Task: estimate the HSE06 result for Hf5C4O (#166) (uniaxial strain ∥ [11-20]: -3%, transverse dimensions constant).
Answer: density of states within about 0.2 eV of the Fermi energy 0.232 states/eV per atom

Task: estimate the PBEsol result for TiSiGe (#38) (biaxial ε∥ = +0.75%, (010) plane).
Answer: density of states within about 0.2 eV of the Fermi energy 0.277 states/eV per atom, E_strained − E_unstrained 1.293 meV/atom and mean in-plane stress (negative in compression) 1.856 GPa

Q: What does TPSS give for Hf2TiRu (#123) (+1.5% biaxial strain in (001), no Poisson relaxation)?
A: The density of states within about 0.2 eV of the Fermi energy is 1.339 states/eV per atom, the mean carrier speed at the Fermi energy is 2.839 10⁵ m/s, the E_strained − E_unstrained is 7.516 meV/atom and the mean in-plane stress (negative in compression) is 4.904 GPa.

Q: What does OFR2 give for Ta2SiGe3 (C2)?
A: The density of states within about 0.2 eV of the Fermi energy is 0.289 states/eV per atom.

Q: What does OFR2 give for MnFeGe (#194) (P = 9 GPa)?
A: The density of states within about 0.2 eV of the Fermi energy is 0.593 states/eV per atom, the spin polarisation of the electronic states near the Fermi level is -3.02 % and the maximum local spin moment is 2.374 μ_B.

Task: estimate the PBEsol result for Sc5PSe4 (I4/m) (-0.8% uniaxial strain along [100]).
Answer: density of states within about 0.2 eV of the Fermi energy 0.504 states/eV per atom, E_strained − E_unstrained 0.588 meV/atom and longitudinal stress in uniaxial tension (+) or compression (−) -1.173 GPa

Q: What does SCAN give for ZrRuSi (P-62m) (+3.6% shear strain between [1-100] and [0001])?
A: The density of states within about 0.2 eV of the Fermi energy is 0.420 states/eV per atom, the E_strained − E_unstrained is 8.286 meV/atom and the shear stress is 4.706 GPa.

Q: What does optB88-vdW give for Pd3Se4 (C2/m)?
A: The density of states within about 0.2 eV of the Fermi energy is 0.469 states/eV per atom.

Q: What does AM05 give for Pt7In3 (#12) (-0.8% [010] uniaxial strain)?
A: The density of states within about 0.2 eV of the Fermi energy is 0.549 states/eV per atom.

Q: What does r2SCAN give for FeMoB2 (#38)?
A: The density of states within about 0.2 eV of the Fermi energy is 0.394 states/eV per atom, the mean carrier speed at the Fermi energy is 4.115 10⁵ m/s, the spin polarisation of the electronic states near the Fermi level is -19.88 % and the maximum local spin moment is 2.331 μ_B.

Task: estimate the HSE06 result for BaLaPd2P2 (P-3m1) (-3.6% biaxial strain in the (0001) plane).
Answer: density of states within about 0.2 eV of the Fermi energy 0.191 states/eV per atom

Q: What does PBEsol give for RuZn7 (#225)?
A: The density of states within about 0.2 eV of the Fermi energy is 0.478 states/eV per atom.

Task: estimate the HSE06 result for UPSe (P4/nmm).
Answer: density of states within about 0.2 eV of the Fermi energy 0.287 states/eV per atom, spin polarisation of the electronic states near the Fermi level 59.58 % and maximum local spin moment 2.362 μ_B
Measurements on it find an ordered moment of 1.4 μB (ZrSiS type, for U).

Q: What does r2SCAN give for CdHgBeTe3 (I4mm) (at 1 GPa)?
A: The density of states within about 0.2 eV of the Fermi energy is 0.371 states/eV per atom.

Task: estimate the PBEsol result for In3Ga2P5 (P4/mmm) (remark: doubtful).
Answer: density of states within about 0.2 eV of the Fermi energy 0.348 states/eV per atom

Task: estimate the HSE06 result for Zr3Co2Cu3 (P-62m).
Answer: density of states within about 0.2 eV of the Fermi energy 0.541 states/eV per atom

Task: estimate the vdW-DF2 result for TaMo6Cr (#65).
Answer: density of states within about 0.2 eV of the Fermi energy 0.673 states/eV per atom

Task: estimate the optB88-vdW result for Y2NiZn3 (#25).
Answer: density of states within about 0.2 eV of the Fermi energy 0.804 states/eV per atom

Q: What does r2SCAN give for AgCo2AlTe4 (#121) (remark: not the ground state; doubtful)?
A: The density of states within about 0.2 eV of the Fermi energy is 0.826 states/eV per atom.

Task: estimate the r2SCAN result for Hf2S (dihafnium sulfide) (#194) (-2.4% [1-100] uniaxial strain) (remark: doubtful).
Answer: density of states within about 0.2 eV of the Fermi energy 0.451 states/eV per atom

Task: estimate the PBEsol result for HfWCSi (R3m) (at 20 GPa) (remark: doubtful: the average over energy may be far from the value at the Fermi level itself, and can even change the other way).
Answer: density of states within about 0.2 eV of the Fermi energy 0.420 states/eV per atom

Task: estimate the HSE06 result for L10 TiIr.
Answer: density of states within about 0.2 eV of the Fermi energy 0.581 states/eV per atom and mean carrier speed at the Fermi energy 5.795 10⁵ m/s

Q: What does r2SCAN+rVV10 give for Ti3FeTe6 (#148)?
A: The density of states within about 0.2 eV of the Fermi energy is 0.643 states/eV per atom.

Task: estimate the r2SCAN result for YMn2Ga2 (#129) (remark: doubtful).
Answer: density of states within about 0.2 eV of the Fermi energy 0.575 states/eV per atom